Simulation summary

With SevenNet-0+D3(BJ) (machine-learned potential), we obtain for MgCdHg2Se4 in R3m (R3m order with 30% unlike pairs) a heat of formation of -0.53 eV atom⁻¹.
Calculations on BaAgCuSe₂ in Cmme, no. 67 with TM yield a heat of formation of -0.85 eV atom⁻¹.
With SevenNet-0 (machine-learned potential), we obtain for Cd₂B₂SiO₇ in P4̄2₁m, no. 113 a heat of formation of -2.12 eV atom⁻¹.
With DFT-r2SCAN, we obtain for Y2CoIr2Au in C2/m a heat of formation of -0.66 eV atom⁻¹.
Calculations on Rh₂Co₃PtAl₂ in Pmmm, no. 47 with MACE-MPA-0 (machine-learned potential) yield a heat of formation of -0.38 eV atom⁻¹.
Calculations on tellurium disulfide in P6₃/mmc, no. 194 with r²SCAN-L (remark: doubtful: it includes the strain energy of another functional's geometry) yield a heat of formation of 0.33 eV atom⁻¹.
Calculations on GaAlN₂ in P3m1, no. 156 (P3m1 order with 38% unlike pairs) with PET-OMAD-S (machine-learned potential) yield a heat of formation of -1.05 eV atom⁻¹.
Calculations on ZnPdAg3 in Cm with DFT-PBEsol yield a heat of formation of -0.10 eV atom⁻¹.
With DFT-r2SCAN, we obtain for Na6Bi2SC4O16 in Fd-3 a heat of formation of -1.63 eV atom⁻¹.
With DFT-r2SCAN, we obtain for IrCo₃Ni in Imm2, no. 44 a heat of formation of 0.05 eV atom⁻¹.
Calculations on FeAlSn in I4mm, no. 107 with SCAN yield a heat of formation of 0.06 eV atom⁻¹.
Calculations on UWN₄ in P4/mmm, no. 123 with DFT-PBEsol yield a heat of formation of -0.54 eV atom⁻¹.
With DFT-r2SCAN, we obtain for ZrSiC₂ in P3m1, no. 156 a heat of formation of -0.15 eV atom⁻¹.
Calculations on Y₆Ga₃O₂ in I4/mmm, no. 139 with rMS-RPBEl yield a heat of formation of -1.38 eV atom⁻¹.
Calculations on Ti2Co3Ni2Al3 in P4mm with DFT-r2SCAN yield a heat of formation of -0.55 eV atom⁻¹.
Calculations on Ba₃CdO₄ in Amm2, no. 38 with DFT-HSE06 yield a heat of formation of -2.16 eV atom⁻¹.